DFT results

LDA run on Zr2VMnGe2 (P-4m2, No. 115) finished: density of states N(E) averaged over approximately EF ± 0.2 eV = 0.594 states/eV per atom, degree of spin polarisation around EF = 18.57 %, isotropic shear modulus μ (Hill approximation) = 67.52 GPa, Young's modulus E in the Hill approximation = 178.4 GPa, elastic constant C11 = 217.8 GPa, elastic constant C12 = 171.4 GPa
r2SCAN run on Cd4ZnSe5 (R-3m) finished: E_form = -0.6 eV/atom